{"compound": "monoclinic ZrO2", "space_group": "#14", "system": "Ag_Zr, total magnetic moment 1 μB for q = -2 and 0 μB for q = -3", "method": "DD-r2SCAN", "remark": "the host also self-traps holes; such values missed their lab check", "PL FWHM (0 K, hole capture, initial charge -3) [eV]": 0.43}
{"compound": "elementary step SiClN(C(CH3)(NCH(CH3)2))(CH(CH3)2)(ads) → iPr-amd(ads) + SiCl(ads) on NiSi(010) with Ni/Si termination, indexed with axes b < a < c", "system": "iPr-amd: N,N'-diisopropylacetamidinate", "method": "rev-vdW-DF2", "remark": "the surface itself rearranges", "length of the breaking N-Si bond in the transition state [Å]": 2.25, "magnitude of the imaginary frequency at the transition state in the rigid-slab approximation [cm-1]": 52, "net Bader charge on the adsorbate in the activated complex [e]": -0.70, "ΔZPE‡ (forward) [eV]": -0.04}
{"compound": "Ru", "space_group": "#194", "system": "Ta_Ru + N_i defect complex, 96-atom host supercell", "method": "r²SCAN", "remark": "not checked against measurements; only an order of magnitude, with no vibrational entropy", "log10 of the equilibrium association constant K = [XY]/([X][Y]) in dilute solution at 100 °C (pair and free-solute concentrations per host atom)": 8.7, "log10 of the equilibrium association constant K = [XY]/([X][Y]) in dilute solution at 400 °C (pair and free-solute concentrations per host atom)": 5.2}
{"compound": "dissociation of adsorbed Nb(CH3)3Cl2 into Nb(CH2)(CH3)2Cl2* and H* on Si-terminated NbSi2(10-12) bearing 6.5 CH3 per nm²", "system": "1.53 nm² surface supercell", "method": "harmonic transition-state theory on RPBE//rev-vdW-DF2", "remark": "the barrier may be far too high, as the path may not begin at the reactant's lowest pose; the saddle has no imaginary mode on a rigid slab; the surface itself rearranges; the layer rearranges into a higher form than its reference, and a lower one may exist; may include a further rebuilding of the surface; may be too fast, as any rise to the separated fragments isn't counted", "log10(reaction probability per collision from the gas) at 300 °C, site blocking by the layer ignored": -40.0}
{"compound": "Si0.5Ge0.5(100), with OH on each dimer's Si and H on its Ge, on alternate sides of the row", "system": "band of the Si-O stretch of OH bonded to Si (mixed with the bend of OH bonded to Si; motion of the slab's own bonds; the higher in wavenumber of 2 such; 3 modes per cell) at the reacting site before the step O-H* + HfCl4 → O-HfCl3* + HCl, 1.2 nm² cell", "method": "r2SCAN+rVV10", "remark": "one random arrangement of the alloy", "mean bond distance of the stretching bonds [Å]": 1.660, "axial component of the bond's Cartesian interatomic force constant [eV/Å²]": 24.3, "relative weight of the specified vibration in the band [%]": 44}
{"compound": "amorphous InGaZnO4 of low density (5.53 g/cm³)", "system": "Zn atom (bonded to 4 O; to 5 O without the defect; 3.13 Å from the defect) at an O vacancy holding one H (charge -1; as H on metal; the missing O was bonded to 3 In and 1 Zn; nearest metals Zn at 2.1 Å, In at 2.3 Å, In at 2.5 Å, In at 2.5 Å and In at 2.8 Å)", "method": "HSE06 on r2SCAN geometries", "remark": "such values missed their lab check; a learned potential made the glass; it may ionize in a larger cell; metals trap two of the electrons, and in HSE06 such forms are almost never as stable as charge +1", "C_Q(⁶⁷Zn) [MHz]": -17.0}
{"compound": "the reaction Rh(EtCp)(chd)* + O* → Rh(cyclo[CH2CHCHCHCHCH])(EtCp)* + OH* on Rh(211) precovered with 7.9 O per nm²", "system": "1.78 nm² cell, chd: 1,3-cyclohexadiene", "method": "r2SCAN+rVV10//rev-vdW-DF2", "remark": "the same calculation in rev-vdW-DF2 missed its lab check on clean surfaces' barriers; the layer rearranges into a higher form than its reference, and a lower one may exist; an adsorbate's ring lies on the surface, and has nearly left its metal; the surface itself rearranges; the barrier may be too low, as DFT didn't follow the whole path; the slab's lower magnetic state isn't used", "energy barrier measured from the isolated adsorbed reactants [eV]": 0.57}
{"compound": "β-Si3N4(0001) with 6.0 NH2 and 6.0 NH per nm²", "system": "reaction N-SiH3* + N2H4 → N-SiH2(NHNH2)* + H2 (co-reactant's ligand exchange; following N-H* + SiH3(NiPr2) → N-SiH3* + HNiPr2; the grafted Si is bonded to one NH of the surface), 1.50 nm² cell", "method": "r2SCAN+rVV10", "zero-point energy correction to the adsorption energy before reaction [eV]": 0.04, "ZPE correction to the reaction energy from separated reactants to separated products [eV]": -0.19}
{"compound": "interstitial Ti in amorphous HfO2", "system": "defect charge +4, EF at mid-gap, mean over cells (lowest-energy site in each)", "method": "r²SCAN", "remark": "not checked against measurements; a learned potential made the glass", "formation energy in the Ti-rich limit (bulk Ti reference) [eV]": -3.26, "solution energy referenced to the isolated Ti atom [eV]": -7.91}
{"compound": "non-crystalline In–Ga–Zn oxide with [In]:[Ga]:[Zn] = 4:1:1", "system": "Zn atom (bonded to 5 O; 2.97 Å from the defect) at interstitial H (charge -1; as H on metal; nearest metals In at 1.8 Å, In at 2.1 Å, Zn at 3.0 Å, In at 3.1 Å and In at 3.4 Å)", "method": "LAK on r2SCAN geometries", "remark": "such values missed their lab check; a learned potential made the glass; usually not the lowest form at this charge", "C_Q(⁶⁷Zn) [MHz]": 21.1}
{"compound": "2H-WSe2", "space_group": "#194", "system": "P_Se–Mo_W, 2H polytype, at the measured lattice, charge -1, atom: P with 2 W at 2.43 Å and 1 Mo at 2.44 Å, part of the defect", "method": "PBEsol ΔSCF on r2SCAN geometries", "remark": "such values missed their lab check, which had only other elements", "ΔEB(P 2p) relative to P_Se (q = -1) [eV]": 0.01}
{"compound": "corundum (Al2O3)", "system": "V_Al–Y_Al, charge 0, spin 1/2, about C1 symmetry, nucleus: Y with 7 O at 2.09 to 2.83 Å, part of the defect, 7.11 Å from the atom with the most spin", "method": "HSE06", "remark": "a lower, rearranged state exists; the isotropic part lacks core polarization", "⁸⁹Y principal hyperfine coupling constant (smallest in magnitude) [MHz]": -0.01, "yttrium-89 principal hyperfine coupling of intermediate magnitude [MHz]": 0.01, "largest-magnitude principal component of A(⁸⁹Y) [MHz]": -0.07}
{"compound": "TiSi", "space_group": "#62", "system": "vacancy-assisted hafnium migration, substituting for Ti, with an Ti vacancy partner, cell setting b < c < a", "method": "optB86b-vdW on r2SCAN geometries", "remark": "the same calculation in r2SCAN missed its lab check", "diffusion activation energy at constant vacancy concentration [eV]": 3.38}
{"compound": "a shorted capacitor of polar (Pca21) Hf0.5Zr0.5O2 (111) between Rh(111) electrodes", "system": "6 cation planes thick, ordered alloy, fcc Rh strained to fit the film, abrupt single-domain model, polarization counted from cubic fluorite, polarized from bottom to top, with one O vacancy just above cation plane 4 from the bottom (by its place in the cubic fluorite), on a site that is threefold in the bulk, one per 45 Å², neutral cell", "method": "LDA on r2SCAN+rVV10 geometries", "remark": "not checked against measurements; includes a local reversal of the film's polarization; the defect may be spread over several sites; includes a change in the film far from the defect; includes a slide or shear of the stack; includes the electrode's rearranging", "VFE (uncorrected, relative to O2 at 0 K) [eV]": 4.88}
{"compound": "an NbOI2-type monolayer of ZrOI2", "system": "in a form with no polar shift, on its own relaxed lattice", "method": "r²SCAN", "remark": "not checked against measurements; it has no polar well", "energy relative to the polar phase [meV per 8-atom cell]": 0.0}
{"compound": "wurtzite AlN", "space_group": "#186", "system": "S_N–Hf_Al, charge 0, spin 1, about C3v symmetry, nucleus: S with 3 Al at 2.19 Å and 1 Hf at 2.40 Å, part of the defect, 2.4 Å from the atom with the most spin", "method": "PBEsol on HSE06 geometries", "³³S nuclear quadrupole coupling constant [MHz]": 2.23, "integrated spin magnetization in the atom's Voronoi volume [electrons]": 0.175}